Crystal & Case & Theory & Remark & Result \\
\hline
a-Si2N2O with coverages of 1.7 nm⁻² for NH2, 3.4 nm⁻² for OH and 3.4 nm⁻² for NH & etch step (*NH)2(*O)Si(OH) + H2O(g) → (*NH)(*O)Si(OH)2 + *NH2 (H2O breaking the Si-N back bond), cleavage of the 1.73 Å bond of the Si initially coordinated by O at 1.62 and 1.66 Å and N at 1.70 and 1.73 Å, cell area 1.18 nm² & r2SCAN+rVV10 & this method missed its lab check on barriers; its edge-sharing tetrahedra may be unusually reactive; one patch of a glass that a learned potential made; one site of one small amorphous model; the surface is metastable, as it has a lower form & barrier height ΔE‡ above the adsorbed pre-reaction complex 1.48 eV; ETS (relative to separated reactants) 0.74 eV; reverse activation barrier 1.70 eV \\
α-cristobalite SiO2(101) with 4.9 single silanols per nm² & etch step (*O)2GeF2 + H2O(g) → (*O)GeF2(OH) + *OH (H2O breaking the Ge-O back bond; once the site has reacted with 1 HF; Ge in place of the reacting Si atom), 1.63 nm² cell & RPBE//r2SCAN+rVV10 & r2SCAN+rVV10 missed its lab check on barriers & barrier height ΔE‡ above the adsorbed pre-reaction complex 0.59 eV; ETS (relative to separated reactants) 0.70 eV; reverse activation barrier 0.24 eV; overall energy barrier (largest rise from any state to a later one) 0.70 eV \\
clean Mo(110) & reaction [O]* + Mo(NMe2)4 → NMe2* + [O]Mo(NMe2)3 (Mo(NMe2)4 = tetrakis(dimethylamido)molybdenum) at a full inhibitor layer of acetic acid (bound by AcOH → C2H3O* + O* + ½ H2; 3.9 per nm²), supercell area of 1.54 nm² & r2SCAN+rVV10 & not checked against measurements; from a constrained structure, not a true saddle; the adsorbed precursor is ionized, so this holds only at about one per cell; the true top may be higher & barrier height measured from the adsorbed state 1.77 eV \\
hydrogen-passivated (2×1) reconstruction of the germanium (001) surface, outside the reaction site & reaction AsH3(g) → AsH2* + H* (dissociative adsorption) at the two atoms of one dimer (bare Ge and bare Ge), surface supercell of 2.56 nm² & rev-vdW-DF2//r2SCAN+rVV10 & r2SCAN+rVV10 missed its lab check on barriers & ΔE‡ (from the adsorbed state) 0.67 eV; TS energy vs. separated reactants 0.06 eV; barrier for the reverse reaction 1.60 eV \\
silicon (100)-(2×1) with a single hydrogen on each dimer atom & etch step H2O2(g) → H2O (near the surface, with no covalent bond to it) + O (on the site's own Si and its neighbour Si), with the surface's Si-Si (the named bond) parted (the first reaction of H2O2 near the Si-Si dimer bond of (*O)(*Si)(*SiH)SiH; O inserted in one of its back bonds), cell area 1.18 nm² & HSE06-D3(BJ)//r2SCAN+rVV10 with a ωB97M-V cluster correction & r2SCAN+rVV10 missed its lab check on barriers; another bond may react more easily & barrier height measured from the adsorbed state 1.15 eV; ETS relative to the separated reactants 0.82 eV; reverse activation barrier, Ea,rev 6.75 eV; overall barrier (largest rise from any state to a later one) 1.15 eV \\
β-Si3N4(0001) with 6.0 OH and 6.0 NH per nm², carrying the product of O-H* + MoO2(acac)2 → O-MoO2(acac)* + Hacac & reaction MoO2(acac)* + H2 → MoHO(OH)(acac)*, supercell area of 1.50 nm² & rev-vdW-DF2//r2SCAN+rVV10 & not checked against measurements; the slab has a lower form & barrier height measured from the adsorbed state 1.49 eV; apparent activation energy relative to the separated reactants 1.45 eV; reaction energy with the products still adsorbed, referenced to the separated reactants 0.39 eV \\
hydroxylated wurtzite ZnO(0001) with 5.6 bridging OH/nm² & reaction O-GaMe2* + H2O → O-GaMe(OH)* + CH4 (co-reactant's ligand exchange; following O-H* + GaMe3 → O-GaMe2* + CH4; the grafted Ga is bonded to one O and one OH of the surface), surface supercell of 1.08 nm² & ωB97M-V//r2SCAN+rVV10 & r2SCAN+rVV10 missed its lab check on barriers; the barrier may be largely the molecule's release from another site; the polar slab has an unscreened field & ΔE‡ (from the adsorbed state) 1.21 eV; TS energy vs. separated reactants 0.07 eV; energy barrier of the reverse surface reaction, from adsorbed products 1.58 eV; overall activation energy, largest rise from any state to a later one, with desorption included 1.28 eV \\
amorphous HfO2 with 6.7×10¹⁴ OH/cm² & reaction O-H* + HfCp(OMe)3 → O-Hf(C5H5)(OMe)2* + MeOH (HfCp(OMe)3 = (cyclopentadienyl)trimethoxohafnium), supercell area of 1.19 nm² & optB88-vdW//r2SCAN+rVV10 & r2SCAN+rVV10 missed its lab check on barriers; one patch of a glass that a learned potential made & barrier height measured from the adsorbed state 0.80 eV; apparent activation energy relative to the separated reactants -1.86 eV \\
bare TiN(100) slab & reaction Ru(dmbd)(CO)3 → Ru(dmbd)(CO)2* + CO* (Ru(dmbd)(CO)3 = tricarbonyl(2,3-dimethylbutadiene)ruthenium) at a full inhibitor layer of butanethiol (bound by BuSH → C4H9S* + ½ H2; 5.6 per nm²), less one molecule per cell,, supercell area of 1.78 nm² & rev-vdW-DF2//r2SCAN+rVV10 & not checked against measurements; a spectator ligand has slipped on or left its metal; from a constrained structure, not a true saddle; its electronic state is in doubt; other bonds change too; the inhibitors move aside, over an unknown barrier; the reference layer relaxed to a lower form & barrier height measured from the adsorbed state 2.99 eV \\
a-SiC:H with 42 at.% H (modeled as Si40C44H60) & reaction Si-Si + H2O → Si-OH + H-Si of one molecule with one Si-Si bond, bond with the minimum transition-state energy among those sampled & rev-vdW-DF2 on r2SCAN+rVV10 geometries & barely checked against measurements; the glass is a bond-switching model; probably about 0.2 eV too low, to judge by coupled cluster on molecules & reaction barrier measured from the molecule's most stable state beside the bond 1.69 eV \\
otherwise hydrogen-terminated Si(110) surface & reaction Ge2H6(g) → GeH3* + GeH3* (dissociative adsorption) at two bonded surface atoms (bare Ge and bare Ge), surface supercell of 1.25 nm² & RPBE//r2SCAN+rVV10 & r2SCAN+rVV10 missed its lab check on barriers & ΔE‡ (from the adsorbed state) 0.84 eV; TS energy vs. separated reactants 1.06 eV; overall energy barrier (largest rise from any state to a later one) 1.06 eV \\
clean Cu(111) & reaction AcOH → C2H3O2* + H* (by C-H scission; AcOH = acetic acid), supercell area of 0.88 nm² & RPBE//r2SCAN+rVV10 & r2SCAN+rVV10 missed its lab check on barriers & barrier height measured from the adsorbed state 1.73 eV; apparent activation energy relative to the separated reactants 1.86 eV \\
clean W(110) & reaction SiMe2(nBu)(NMe2) → C8H20NSi* + H* (by C-H scission; SiMe2(nBu)(NMe2) = butyl(dimethylamino)dimethylsilane), supercell area of 1.13 nm² & r2SCAN+rVV10 & this method missed its lab check on barriers; crowded by its periodic images & barrier height measured from the adsorbed state 0.29 eV; apparent activation energy relative to the separated reactants -1.43 eV \\
H-terminated GaN(0001)-(2×2) with N adatoms & reaction H* + H* → H2(g) (recombinative desorption) at an adatom and the nearest rest atom (N-H and Ga-H), surface supercell of 1.05 nm² & rev-vdW-DF2//r2SCAN+rVV10 & r2SCAN+rVV10 missed its lab check on barriers & activation energy barrier (Ea) 2.89 eV; energy barrier of the reverse surface reaction, from adsorbed products 0.23 eV \\
clean Si(001)-2×1, with one C atom in the nearest like top site that isn't bonded to the site & reaction SiH4(g) → SiH3* + H* (dissociative adsorption) at the two atoms of one dimer (bare Si and bare Si), 2.36 nm² cell & HSE06-D3(BJ)//r2SCAN+rVV10 & r2SCAN+rVV10 missed its lab check on barriers & ΔE‡ (from the adsorbed state) 0.20 eV; TS energy vs. separated reactants -0.26 eV; barrier for the reverse reaction 2.09 eV \\
amorphous Al2O3 with 7.2×10¹⁴ OH/cm² & reaction O-H* + Ru(EtCp)2 → O-Ru(EtCp)* + EtCpH (Ru(EtCp)2 = bis(ethylcyclopentadienyl)ruthenium) at a full inhibitor layer of acetylacetone (enol) (bound by Hacac + OH* → C5H7O2* + H2O; 3.6 per nm²), supercell area of 1.11 nm² & HSE06-D3(BJ)//r2SCAN+rVV10 & not checked against measurements; crowded by its periodic images; from a constrained structure, not a true saddle; one patch of a glass that a learned potential made; the slab has a lower form & barrier height measured from the adsorbed state 5.11 eV \\
amorphous InGaZnO4 with 6.9 OH per nm² & reaction O-H* + O-AlEt2* → (O)2AlEt* + C2H6 (later ligand exchange; following O-H* + AlEt3 → O-AlEt2* + C2H6; the grafted Al is bonded to one O and one OH of the surface), 1.16 nm² cell & RPBE//r2SCAN+rVV10 & r2SCAN+rVV10 missed its lab check on barriers; one patch of a glass that a learned potential made; other bonds change too; the products lie above the transition state; the saddle covers only part of the step & forward barrier from the beginning of the reaction path 0.66 eV; overall activation energy, largest rise from any state to a later one, with desorption included 1.21 eV \\
AlN(0001) with three NH2 and one NH3 per four surface Al atoms & reaction N-H* + hexyne → N-(hexyne·H)* (hexyne = 3-hexyne), supercell area of 1.00 nm² & HSE06-D3(BJ)//r2SCAN+rVV10 & r2SCAN+rVV10 missed its lab check on barriers; a higher saddle may lie on the way; a lower path may exist; the polar slab has an unscreened field & barrier height measured from the adsorbed state 2.01 eV; apparent activation energy relative to the separated reactants 1.46 eV \\
(100)-oriented β-ZrF4 surface & ligand transfer F* + TiCl4 → Cl* + TiFCl3, which hands Cl to a top Zr atom (originally bonded to 6 F), cell area 1.54 nm² & r2SCAN+rVV10 & this method missed its lab check on barriers; a higher saddle may lie on the way; a lower path may exist; the saddle may be that of another motion & barrier height measured from the adsorbed state 0.45 eV; ETS relative to the separated reactants -0.52 eV; transition-state energy relative to the adsorbed products 0.08 eV; overall energy barrier, desorption included (largest energy rise from any state to any later state) 1.01 eV \\
a-HfAl2O5 & reaction Al-O + NH3 → Al-NH2 + H-O of one molecule with one Al-O bond, at one 1.83 Å bond picked for a low transition state and for a low product, with the attacked Al bonded to 4 O, and the leaving O to 2 Al and 1 Hf at angles of 109° and 132° to the bond & r2SCAN on r2SCAN+rVV10 geometries & barely checked against measurements; a learned potential made the glass; other bonds change too; probably about 0.2 eV too low, to judge by coupled cluster on molecules; the search is unsure in glasses with a metal; includes the molecule's move from another atom, where it may react more easily & reaction barrier measured from the molecule's most stable state beside the bond 0.88 eV \\
a-Al2SiO5 & reaction Si-O + H2O → Si-OH + H-O of one molecule with one Si-O bond, bond with the minimum transition-state energy among those sampled & r2SCAN+rVV10 & barely checked against measurements; a learned potential made the glass; probably about 0.2 eV too low, to judge by coupled cluster on molecules; the search is unsure in glasses with a metal; the attacked bond doesn't fully break; includes the molecule's move from another atom, where it may react more easily & reaction barrier measured from the molecule's most stable state beside the bond 0.33 eV \\
bare MgO(100) slab & etch step *OH + *OH → *O + H2O(g) (H2O forming from OH and a neighbouring OH; once the site has reacted with 2 HF), in-plane cell area of 1.41 nm² & HSE06-D3(BJ)//r2SCAN+rVV10 & not checked against measurements; a higher saddle may lie on the way; the initial surface may have a lower form; the saddle covers only a later part of the step & activation energy barrier 0.53 eV \\